Relaxed structures from a DFT study of Re on In's site in InP (F-43m)

They can include metastable forms and reference structures, such as a clean host or a free molecule. Learned potentials proposed many of the starting structures, and made any amorphous part.

A periodic cell (In127P128Re, charge +2, net moment 2 μB), relaxed in HSE06:
256
Lattice="-11.8044 11.8044 11.8044 11.8044 -11.8044 11.8044 11.8044 11.8044 -11.8044" pbc="T T T"
In 11.757 8.855 -8.855
In 8.855 11.757 -8.855
P 7.375 7.374 -7.375
P 13.279 7.407 -7.407
P 10.333 10.333 -7.364
P 7.407 13.278 -7.407
In 5.896 5.896 -5.896
In 11.799 5.915 -5.915
In 8.842 8.841 -5.889
In 5.915 11.799 -5.915
P 7.371 4.422 -4.422
P 13.28 4.439 -4.439
P 4.422 7.371 -4.422
P 10.329 7.377 -4.425
P 7.377 10.329 -4.425
P 4.439 13.28 -4.439
In 11.805 2.959 -2.959
In 17.693 2.963 -2.962
In 14.753 5.906 -2.954
In 2.959 11.804 -2.959
In 5.906 14.753 -2.954
In 2.962 17.693 -2.962
In 5.904 2.944 -2.944
In 2.944 5.904 -2.944
In 8.85 5.898 -2.949
In 5.898 8.85 -2.949
In 11.802 8.851 -2.942
In 8.851 11.802 -2.942
P 7.387 1.477 -1.477
P 13.276 1.479 -1.479
P 19.168 1.471 -1.47
P 4.397 4.397 -1.474
P 10.331 4.428 -1.477
P 16.229 4.427 -1.474
P 1.476 7.388 -1.477
P 7.365 7.365 -1.475
P 13.282 7.376 -1.473
P 4.428 10.331 -1.478
P 10.325 10.325 -1.471
P 1.479 13.275 -1.479
P 7.376 13.282 -1.474
P 4.427 16.229 -1.475
P 1.47 19.168 -1.47
P 1.33 1.331 -1.331
Re -0.001 -0.001 0
In 5.931 0 0
In 11.804 0 0
In 17.677 0 0
In 2.948 2.949 0.048
In 8.863 2.953 0.002
In 14.746 2.953 -0.002
In -0.001 5.932 0
In 5.889 5.889 0.005
In 11.804 5.902 0
In 8.845 8.845 0
In 2.953 8.863 0.002
In 0 11.804 0
In 5.902 11.804 0
In 2.953 14.746 -0.002
In 0 17.677 0
P 1.331 -1.332 1.331
P -1.332 1.331 1.332
P 7.387 -1.477 1.477
P 13.275 -1.48 1.48
P 19.168 -1.471 1.471
P 4.44 1.47 1.471
P 10.333 1.479 1.48
P 16.221 1.477 1.477
P 1.47 4.441 1.471
P 7.379 4.426 1.475
P 13.278 4.428 1.478
P -1.477 7.388 1.477
P 4.426 7.379 1.475
P 10.327 7.376 1.474
P 1.479 10.333 1.48
P 7.376 10.327 1.473
P -1.48 13.275 1.48
P 4.428 13.278 1.478
P 1.477 16.221 1.477
P -1.471 19.168 1.471
In 5.904 -2.944 2.944
In 2.949 0.047 2.949
In 0.046 2.949 2.949
In 17.704 2.944 2.945
In -2.945 5.905 2.945
In 14.759 5.898 2.949
In 11.806 8.851 2.942
In 8.851 11.806 2.942
In 5.898 14.759 2.949
In 2.944 17.704 2.945
In 11.804 -2.959 2.959
In 17.693 -2.963 2.963
In 8.863 0.002 2.953
In 14.746 -0.002 2.953
In 5.915 2.962 2.962
In 11.804 2.959 2.959
In 2.962 5.916 2.963
In 8.855 5.906 2.954
In 0.002 8.863 2.954
In 5.906 8.856 2.954
In -2.959 11.805 2.959
In 2.959 11.804 2.959
In -0.002 14.746 2.953
In -2.963 17.693 2.963
P 7.371 -4.422 4.422
P 13.28 -4.439 4.439
P 4.397 -1.475 4.397
P 10.331 -1.478 4.428
P 16.229 -1.475 4.427
P 1.47 1.47 4.44
P 7.379 1.474 4.426
P 13.278 1.477 4.428
P -1.475 4.397 4.397
P 4.429 4.429 4.429
P 10.329 4.439 4.439
P 16.237 4.422 4.423
P -4.423 7.372 4.423
P 1.474 7.379 4.427
P 7.382 7.382 4.433
P 13.279 7.378 4.425
P -1.478 10.331 4.429
P 4.439 10.329 4.439
P 10.327 10.327 4.417
P -4.439 13.28 4.44
P 1.478 13.278 4.429
P 7.378 13.279 4.425
P -1.475 16.229 4.427
P 4.422 16.237 4.422
In 5.896 -5.896 5.896
In 11.799 -5.915 5.915
In 14.753 -2.955 5.907
In 2.944 -2.944 5.904
In 8.85 -2.949 5.898
In -0.001 0 5.931
In 5.889 0.005 5.889
In 11.804 0 5.902
In -2.945 2.944 5.904
In 14.759 2.949 5.898
In 2.962 2.962 5.915
In 8.855 2.954 5.906
In -5.897 5.896 5.896
In 0.005 5.89 5.89
In 5.908 5.908 5.908
In 11.809 5.915 5.915
In -2.949 8.85 5.898
In 2.954 8.856 5.906
In 8.86 8.86 5.9
In -5.915 11.799 5.915
In 0 11.805 5.902
In 5.915 11.809 5.915
In -2.955 14.753 5.907
In 2.949 14.759 5.898
P 7.375 -7.375 7.375
P 13.278 -7.407 7.408
P 4.422 -4.422 7.371
P 10.329 -4.425 7.378
P 1.476 -1.477 7.387
P 7.365 -1.476 7.365
P 13.282 -1.474 7.376
P -1.477 1.477 7.387
P 4.426 1.474 7.379
P 10.327 1.473 7.376
P -4.423 4.422 7.371
P 1.474 4.427 7.379
P 7.382 4.433 7.382
P 13.279 4.425 7.378
P -7.375 7.375 7.375
P -1.476 7.365 7.365
P 4.433 7.382 7.382
P 10.329 7.407 7.407
P -4.425 10.33 7.378
P 1.474 10.327 7.376
P 7.407 10.33 7.407
P -7.408 13.279 7.408
P -1.473 13.282 7.376
P 4.425 13.279 7.378
In 8.841 -5.889 8.842
In 8.845 0 8.845
In -5.889 8.842 8.842
In 0 8.845 8.845
In 11.756 -8.855 8.856
In 5.898 -2.949 8.85
In 11.802 -2.942 8.851
In 2.953 0.002 8.862
In 11.806 2.941 8.851
In 0.002 2.953 8.862
In 5.906 2.954 8.855
In -2.949 5.898 8.85
In 2.954 5.906 8.855
In 8.86 5.899 8.86
In 5.9 8.86 8.86
In 11.851 8.854 8.855
In -8.855 11.757 8.855
In -2.942 11.802 8.851
In 2.942 11.806 8.851
In 8.854 11.851 8.856
P 10.333 -7.364 10.335
P 7.377 -4.425 10.33
P 4.428 -1.477 10.331
P 10.325 -1.471 10.325
P 1.479 1.479 10.333
P 7.376 1.473 10.327
P -1.478 4.428 10.331
P 4.439 4.439 10.329
P 10.327 4.416 10.327
P -4.425 7.378 10.33
P 1.473 7.376 10.327
P 7.407 7.407 10.33
P -7.365 10.334 10.334
P -1.471 10.325 10.325
P 4.417 10.327 10.328
P 10.473 10.473 10.473
In 8.855 -8.855 11.758
In 5.915 -5.915 11.8
In 2.959 -2.959 11.804
In 8.851 -2.941 11.802
In 0 0 11.804
In 5.902 0 11.804
In 8.851 2.942 11.806
In -2.959 2.959 11.804
In 2.958 2.959 11.804
In -5.915 5.915 11.799
In 0 5.902 11.804
In 5.914 5.914 11.809
In -8.856 8.855 11.757
In -2.942 8.851 11.802
In 2.942 8.851 11.806
In 8.855 8.855 11.852
P 7.407 -7.407 13.279
P 4.439 -4.439 13.28
P 1.479 -1.479 13.276
P 7.375 -1.473 13.282
P -1.48 1.479 13.275
P 4.428 1.478 13.278
P -4.439 4.439 13.28
P 1.477 4.428 13.278
P 7.377 4.425 13.279
P -7.407 7.407 13.279
P -1.474 7.376 13.282
P 4.425 7.377 13.279
In 2.953 -0.002 14.746
In -0.002 2.953 14.746
In 5.906 -2.954 14.754
In 5.897 2.949 14.759
In -2.954 5.906 14.753
In 2.948 5.898 14.759
P 4.426 -1.474 16.23
P 1.476 1.477 16.222
P -1.475 4.427 16.23
P 4.422 4.422 16.238
In 2.962 -2.962 17.694
In -0.001 0 17.677
In 2.944 2.944 17.705
In -2.963 2.963 17.693
P 1.47 -1.47 19.169
P -1.471 1.47 19.169

A periodic cell (In127P128Re, charge +1, net moment 1 μB), relaxed in HSE06:
256
Lattice="-11.8044 11.8044 11.8044 11.8044 -11.8044 11.8044 11.8044 11.8044 -11.8044" pbc="T T T"
In 11.771 8.871 -8.871
In 8.879 11.78 -8.875
P 7.376 7.375 -7.375
P 13.278 7.41 -7.41
P 10.332 10.331 -7.369
In 5.898 5.897 -5.897
In 11.802 5.919 -5.919
In 8.848 8.846 -5.895
In 5.916 11.801 -5.917
In 8.856 14.746 -5.906
P 7.371 4.422 -4.422
P 13.279 4.44 -4.44
P 4.422 7.37 -4.422
P 10.329 7.377 -4.425
P 7.378 10.328 -4.426
P 4.438 13.279 -4.438
P 4.427 19.179 -4.43
In 11.805 2.959 -2.959
In 17.704 2.957 -2.956
In 14.755 5.905 -2.954
In 5.899 8.85 -2.95
In 2.958 11.805 -2.958
In 5.905 14.754 -2.954
In 5.899 2.944 -2.945
In 2.948 5.898 -2.942
In 8.85 5.898 -2.95
In 11.804 8.852 -2.946
In 8.851 11.803 -2.945
P 7.382 1.475 -1.475
P 13.276 1.479 -1.479
P 19.179 1.474 -1.473
P 4.399 4.396 -1.468
P 10.329 4.427 -1.476
P 16.23 4.426 -1.477
P 1.477 7.384 -1.476
P 7.366 7.366 -1.474
P 13.281 7.376 -1.474
P 4.428 10.33 -1.477
P 10.325 10.325 -1.472
P 1.478 13.277 -1.479
P 7.376 13.281 -1.474
P 4.426 16.231 -1.476
P 1.471 19.173 -1.473
P 1.343 1.333 -1.333
Re 0 0 0
In 5.911 0 0
In 11.804 0 0
In 17.697 0 0
In 2.925 2.929 0.024
In 8.857 2.951 0.002
In 14.751 2.951 -0.002
In 0 5.919 0
In 5.888 5.887 0.004
In 11.804 5.901 0
In 8.846 8.846 0
In 2.953 8.859 0.002
In 0 11.804 0
In 5.902 11.804 0
In 2.953 14.75 -0.002
In 0 17.69 0
In 2.925 20.679 -0.024
P 1.343 -1.333 1.333
P 22.265 1.333 1.333
P 7.382 -1.475 1.475
P 13.276 -1.479 1.479
P 19.179 -1.474 1.474
P 4.429 1.474 1.474
P 10.332 1.479 1.479
P 16.226 1.475 1.475
P 1.472 4.436 1.473
P 7.378 4.426 1.477
P 13.279 4.427 1.477
P 19.209 4.396 1.469
P -1.477 7.384 1.476
P 4.426 7.378 1.476
P 10.327 7.376 1.474
P 1.478 10.332 1.479
P 7.376 10.327 1.474
P -1.479 13.277 1.479
P 4.428 13.279 1.477
P 1.477 16.225 1.476
P -1.472 19.173 1.473
In 5.899 -2.945 2.945
In 2.925 0.024 2.929
In 0.033 2.933 2.933
In 17.709 2.944 2.945
In 14.758 5.898 2.95
In 11.805 8.852 2.946
In 8.851 11.806 2.946
In 2.948 17.71 2.942
In 11.805 -2.959 2.959
In 17.704 -2.957 2.957
In 8.857 0.002 2.952
In 14.751 -0.002 2.952
In 5.904 2.957 2.957
In 11.804 2.959 2.959
In 2.955 5.909 2.958
In 8.853 5.905 2.955
In 0 8.858 2.953
In 5.905 8.854 2.955
In -2.958 11.805 2.958
In 2.958 11.804 2.958
In -0.001 14.75 2.952
In 5.899 14.759 2.95
In -2.956 17.699 2.958
P 7.371 -4.422 4.422
P 13.279 -4.44 4.44
P 4.399 -1.468 4.397
P 10.329 -1.477 4.427
P 16.231 -1.477 4.426
P 1.471 1.473 4.436
P 7.378 1.477 4.426
P 13.279 1.476 4.427
P 19.209 1.468 4.397
P -1.475 4.394 4.395
P 4.427 4.43 4.43
P 10.329 4.44 4.44
P 16.237 4.422 4.422
P -4.423 7.37 4.422
P 1.474 7.379 4.427
P 7.382 7.382 4.434
P 13.279 7.377 4.425
P -1.478 10.33 4.428
P 4.438 10.33 4.439
P 10.327 10.328 4.421
P -4.438 13.279 4.439
P 1.477 13.279 4.428
P 7.378 13.28 4.427
P -1.475 16.23 4.427
P 4.422 16.238 4.422
In 5.898 -5.898 5.898
In 11.802 -5.919 5.919
In 14.755 -2.955 5.905
In 2.948 -2.942 5.899
In 8.85 -2.95 5.898
In 0 0 5.919
In 5.888 0.003 5.887
In 11.804 0 5.902
In 14.758 2.95 5.898
In 2.955 2.958 5.909
In 8.853 2.954 5.906
In -5.899 5.897 5.898
In 0.002 5.885 5.886
In 5.906 5.907 5.907
In 11.806 5.919 5.919
In -2.951 8.85 5.899
In 14.76 8.846 5.895
In 2.953 8.855 5.906
In 8.856 8.862 5.906
In -5.916 11.801 5.917
In 0 11.804 5.903
In 5.916 11.808 5.917
In -2.954 14.754 5.906
In 2.95 14.759 5.899
P 7.376 -7.375 7.375
P 13.278 -7.41 7.41
P 4.422 -4.422 7.371
P 10.329 -4.425 7.377
P 1.477 -1.476 7.384
P 7.366 -1.475 7.366
P 13.281 -1.474 7.376
P -1.477 1.476 7.384
P 4.426 1.476 7.378
P 10.327 1.474 7.376
P -4.423 4.422 7.371
P 1.474 4.427 7.379
P 7.382 4.434 7.383
P 13.279 4.425 7.377
P -1.475 7.364 7.365
P 4.432 7.382 7.383
P 10.33 7.41 7.41
P -4.427 10.327 7.379
P 1.474 10.328 7.377
P 7.405 10.336 7.408
P -7.405 13.273 7.408
P -1.475 13.281 7.377
P 4.426 13.281 7.379
In 8.848 -5.895 8.846
In 5.899 -2.95 8.85
In 8.846 -0.001 8.846
In -2.951 5.899 8.85
In 14.76 5.895 8.846
In -5.9 8.848 8.848
In -0.001 8.845 8.846
In 11.771 -8.871 8.871
In 11.804 -2.946 8.852
In 2.953 0.002 8.859
In 11.805 2.946 8.852
In 0 2.952 8.859
In 5.905 2.954 8.854
In 2.953 5.906 8.855
In 8.856 5.906 8.863
In 5.904 8.86 8.86
In 11.837 8.871 8.871
In -2.947 11.803 8.853
In 2.947 11.806 8.853
In 8.879 11.828 8.875
P 10.332 -7.369 10.332
P 7.378 -4.427 10.328
P 4.428 -1.477 10.33
P 10.325 -1.473 10.325
P 1.478 1.479 10.332
P 7.376 1.474 10.327
P -1.478 4.428 10.33
P 4.438 4.438 10.33
P 10.327 4.421 10.329
P -4.427 7.378 10.327
P 1.474 7.377 10.328
P 7.405 7.408 10.336
P -7.375 10.331 10.331
P -1.473 10.325 10.325
P 4.422 10.33 10.33
P 10.461 10.471 10.471
In 8.879 -8.875 11.781
In 5.916 -5.918 11.801
In 2.958 -2.958 11.805
In 8.851 -2.946 11.803
In 0 0 11.805
In 5.902 0 11.805
In 8.851 2.946 11.806
In -2.958 2.958 11.805
In 2.958 2.958 11.804
In -5.916 5.917 11.801
In 0 5.903 11.804
In 5.916 5.917 11.808
In -2.947 8.853 11.803
In 2.947 8.853 11.806
In 8.879 8.875 11.828
P 4.438 -4.439 13.279
P 1.478 -1.479 13.277
P 7.376 -1.474 13.282
P -1.479 1.479 13.277
P 4.428 1.477 13.279
P -4.438 4.439 13.279
P 1.477 4.428 13.279
P 7.378 4.426 13.281
P -7.405 7.408 13.273
P -1.475 7.377 13.281
P 4.426 7.378 13.281
In 8.856 -5.906 14.746
In 5.905 -2.955 14.755
In 2.953 -0.002 14.75
In -0.001 2.952 14.75
In 5.899 2.95 14.759
In -2.954 5.906 14.754
In 2.95 5.899 14.759
P 4.426 -1.476 16.231
P 1.477 1.476 16.225
P -1.475 4.427 16.23
P 4.422 4.422 16.238
In 0 0 17.69
In 2.948 2.942 17.71
In -2.956 2.958 17.7
P 1.471 -1.473 19.173
P -1.472 1.473 19.173
In 2.925 -0.024 20.68

A periodic cell (In127P128Re), relaxed in HSE06:
256
Lattice="-11.8044 11.8044 11.8044 11.8044 -11.8044 11.8044 11.8044 11.8044 -11.8044" pbc="T T T"
In 11.798 8.892 -8.892
In 8.892 11.798 -8.892
P 7.376 7.376 -7.376
P 13.272 7.406 -7.406
P 10.329 10.33 -7.377
P 7.405 13.271 -7.406
In 5.9 5.9 -5.9
In 11.804 5.919 -5.919
In 8.853 8.853 -5.904
In 5.918 11.804 -5.918
P 7.371 4.422 -4.423
P 13.278 4.437 -4.437
P 4.422 7.371 -4.422
P 10.327 7.378 -4.427
P 7.377 10.327 -4.427
P 4.437 13.278 -4.437
In 11.805 2.957 -2.957
In 17.708 2.951 -2.951
In 8.851 5.9 -2.952
In 14.756 5.904 -2.954
In 5.9 8.85 -2.952
In 11.804 8.853 -2.95
In 2.956 11.805 -2.957
In 8.853 11.804 -2.951
In 5.903 14.756 -2.954
In 2.95 17.709 -2.951
In 5.894 2.946 -2.946
In 2.946 5.894 -2.946
P 7.378 1.475 -1.475
P 13.278 1.478 -1.478
P 19.181 1.474 -1.474
P 4.398 4.398 -1.467
P 10.329 4.427 -1.476
P 16.231 4.426 -1.476
P 1.474 7.378 -1.475
P 7.367 7.367 -1.474
P 13.281 7.377 -1.475
P 4.427 10.329 -1.477
P 10.326 10.326 -1.474
P 1.478 13.278 -1.478
P 7.377 13.281 -1.476
P 4.426 16.232 -1.477
P 1.474 19.182 -1.474
P 1.336 1.337 -1.337
Re -0.001 0 0.001
In 5.901 0 0
In 11.804 0 0
In 17.707 0 0.001
In 2.912 2.912 0.006
In 8.854 2.951 0
In 14.754 2.951 0
In 0 5.901 0.001
In 5.885 5.886 0.001
In 11.804 5.902 0
In 8.847 8.847 -0.001
In 2.951 8.854 0
In 0 11.804 0
In 5.902 11.804 0
In 2.951 14.755 0
In 0 17.708 0
P 1.337 -1.338 1.338
P -1.338 1.338 1.338
P 7.378 -1.475 1.475
P 13.278 -1.479 1.478
P 19.181 -1.475 1.475
P 4.427 1.475 1.475
P 10.33 1.478 1.478
P 16.229 1.475 1.475
P 1.475 4.427 1.475
P 7.377 4.426 1.477
P 13.279 4.427 1.477
P -1.475 7.378 1.475
P 4.426 7.377 1.477
P 10.328 7.377 1.475
P 1.478 10.33 1.478
P 7.377 10.328 1.475
P -1.479 13.278 1.478
P 4.427 13.28 1.476
P 1.475 16.23 1.475
P -1.475 19.182 1.475
In 5.894 -2.946 2.947
In 2.912 0.005 2.912
In 0.006 2.912 2.913
In 17.714 2.946 2.947
In -2.946 5.894 2.946
In 2.946 17.715 2.946
In 11.805 -2.957 2.957
In 17.708 -2.952 2.951
In 8.854 0 2.951
In 14.754 -0.001 2.951
In 5.9 2.951 2.952
In 11.803 2.957 2.957
In 2.951 5.9 2.951
In 8.852 5.904 2.954
In 14.758 5.9 2.951
In 0 8.854 2.951
In 5.904 8.853 2.954
In 11.804 8.853 2.95
In -2.957 11.805 2.957
In 2.957 11.803 2.957
In 8.853 11.805 2.95
In 0 14.755 2.951
In 5.9 14.758 2.951
In -2.951 17.709 2.951
P 7.371 -4.423 4.423
P 13.278 -4.438 4.438
P 4.398 -1.467 4.399
P 10.329 -1.477 4.427
P 16.231 -1.477 4.427
P 1.475 1.475 4.428
P 7.377 1.477 4.427
P 13.279 1.476 4.427
P -1.468 4.398 4.399
P 4.428 4.428 4.429
P 10.33 4.437 4.437
P 16.237 4.422 4.423
P -4.423 7.371 4.422
P 1.477 7.377 4.427
P 7.382 7.382 4.433
P 13.281 7.378 4.427
P -1.477 10.329 4.427
P 4.437 10.331 4.437
P 10.329 10.329 4.425
P -4.438 13.278 4.437
P 1.476 13.28 4.427
P 7.378 13.281 4.427
P -1.477 16.232 4.426
P 4.422 16.237 4.422
In 5.9 -5.9 5.9
In 11.803 -5.919 5.919
In 8.851 -2.952 5.901
In 14.755 -2.954 5.904
In 2.946 -2.946 5.895
In 0 0 5.901
In 5.886 0 5.886
In 11.804 0 5.902
In -2.947 2.946 5.894
In 2.951 2.951 5.9
In 8.853 2.954 5.904
In 14.757 2.952 5.9
In -5.901 5.9 5.9
In 0 5.886 5.886
In 5.904 5.905 5.905
In 11.804 5.919 5.919
In -2.952 8.851 5.9
In 2.953 8.853 5.904
In 8.858 8.858 5.91
In -5.919 11.804 5.919
In 0 11.804 5.902
In 5.918 11.805 5.918
In -2.954 14.756 5.904
In 2.951 14.758 5.9
P 7.376 -7.376 7.376
P 13.272 -7.407 7.406
P 4.422 -4.423 7.372
P 10.327 -4.428 7.379
P 1.475 -1.475 7.379
P 7.367 -1.474 7.367
P 13.28 -1.476 7.377
P -1.475 1.475 7.379
P 4.426 1.477 7.377
P 10.328 1.475 7.377
P -4.423 4.422 7.371
P 1.477 4.426 7.377
P 7.382 4.433 7.382
P 13.281 4.427 7.378
P -7.377 7.376 7.376
P -1.474 7.367 7.367
P 4.433 7.382 7.382
P 10.336 7.406 7.406
P -4.428 10.328 7.378
P 1.475 10.328 7.377
P 7.405 10.337 7.406
P -7.406 13.272 7.406
P -1.476 13.281 7.377
P 4.427 13.281 7.378
In 8.847 -0.001 8.848
In -0.001 8.847 8.847
In 11.798 -8.893 8.892
In 8.853 -5.905 8.854
In 5.9 -2.952 8.851
In 11.804 -2.951 8.854
In 2.951 0 8.854
In 0 2.951 8.854
In 5.904 2.954 8.853
In 11.804 2.951 8.853
In -2.952 5.9 8.851
In 2.953 5.904 8.853
In 8.858 5.91 8.858
In -5.905 8.853 8.853
In 5.91 8.858 8.859
In 11.81 8.893 8.892
In -8.893 11.798 8.892
In -2.951 11.804 8.853
In 2.95 11.805 8.853
In 8.892 11.809 8.892
P 10.33 -7.378 10.331
P 7.378 -4.428 10.328
P 4.427 -1.477 10.329
P 10.326 -1.474 10.326
P 1.478 1.478 10.33
P 7.377 1.475 10.328
P -1.477 4.427 10.329
P 4.437 4.437 10.331
P 10.329 4.426 10.33
P -4.428 7.378 10.327
P 1.475 7.377 10.328
P 7.406 7.406 10.337
P -7.378 10.33 10.33
P -1.474 10.326 10.326
P 4.425 10.329 10.33
P 10.467 10.467 10.468
In 8.891 -8.893 11.798
In 5.919 -5.919 11.804
In 2.957 -2.957 11.805
In 8.853 -2.951 11.804
In 0 0 11.804
In 5.902 0 11.804
In -2.958 2.957 11.805
In 2.957 2.957 11.803
In 8.853 2.951 11.805
In -5.919 5.919 11.804
In 0 5.902 11.804
In 5.918 5.918 11.805
In -8.892 8.892 11.798
In -2.951 8.853 11.804
In 2.95 8.853 11.805
In 8.892 8.893 11.811
P 7.406 -7.407 13.273
P 4.437 -4.438 13.278
P 1.478 -1.478 13.278
P 7.377 -1.476 13.281
P -1.479 1.478 13.278
P 4.427 1.476 13.28
P -4.438 4.438 13.278
P 1.476 4.427 13.279
P 7.378 4.427 13.281
P -7.406 7.406 13.272
P -1.476 7.377 13.281
P 4.426 7.378 13.281
In 5.904 -2.954 14.756
In 2.951 -0.001 14.755
In -0.001 2.951 14.755
In 5.9 2.951 14.758
In -2.954 5.904 14.756
In 2.951 5.9 14.758
P 4.426 -1.477 16.231
P 1.475 1.475 16.23
P -1.477 4.426 16.231
P 4.422 4.422 16.237
In 2.951 -2.951 17.709
In -0.001 0 17.707
In 2.946 2.946 17.714
In -2.952 2.951 17.708
P 1.474 -1.474 19.181
P -1.475 1.474 19.182
